Simulation summary

According to WC, VMn3 [No. 221] has a density of states within about 0.2 eV of the Fermi level of 1.501 states/eV per atom and a mean Fermi velocity of 3.580 10⁵ m/s.

At the PBEsol level, ScZrSnC [No. 164] shows a density of states within about 0.2 eV of the Fermi level of 0.450 states/eV per atom, a shear modulus (Hill average) of 78.61 GPa, a Young's modulus (Hill average) of 193.0 GPa, an elastic constant C11 of 229.7 GPa, an elastic constant C12 of 67.79 GPa and an elastic constant C13 of 62.12 GPa.

At the HSE06 level, PdInSn [Ima2] shows a density of states within about 0.2 eV of the Fermi level of 0.297 states/eV per atom.

According to TM, K2NbRuO6 [Fm-3m] has a density of states within about 0.2 eV of the Fermi level of 0.546 states/eV per atom.

According to r2SCAN, ordered EuSe0.5Te0.5 [No. 59] has a density of states within about 0.2 eV of the Fermi level of 1.510 states/eV per atom, a spin polarisation near the Fermi level of 99.10 % and a largest spin moment on one atom of 6.562 μB.

At the PBEsol level, Y2Cu2Te [No. 187] shows a density of states within about 0.2 eV of the Fermi level of 0.628 states/eV per atom.

At the PBEsol level, NbMo2C [No. 63] shows a density of states within about 0.2 eV of the Fermi level of 0.610 states/eV per atom, a shear modulus (Hill average) of 122.1 GPa, a Young's modulus (Hill average) of 320.6 GPa, a Poisson's ratio (Hill average) of 0.312, a longitudinal speed of sound in a polycrystal of 6.879 km/s and a transverse speed of sound in a polycrystal of 3.593 km/s.

At the SG4 level, BaGa4Si3 [No. 123] shows a density of states within about 0.2 eV of the Fermi level of 0.331 states/eV per atom.

At the vdW-DF3-opt1 level, ZrCuAl [P63/mmc] shows a density of states within about 0.2 eV of the Fermi level of 0.857 states/eV per atom.

At the HSE03 level, ZnTiGa2 [No. 123] (on the lattice of MgTiGa2) shows a density of states within about 0.2 eV of the Fermi level of 0.268 states/eV per atom and a mean Fermi velocity of 7.507 10⁵ m/s.

At the HSE06+D3(BJ) level, HfZrTiTe6 [P3m1] shows a density of states within about 0.2 eV of the Fermi level of 0.254 states/eV per atom.

At the BEEF-vdW level, Ta2PtPd [No. 65] (+1.5% biaxial strain in the (001) plane) shows a density of states within about 0.2 eV of the Fermi level of 0.696 states/eV per atom, a mean Fermi velocity of 5.086 10⁵ m/s and a mean in-plane stress, positive in tension of 6.517 GPa.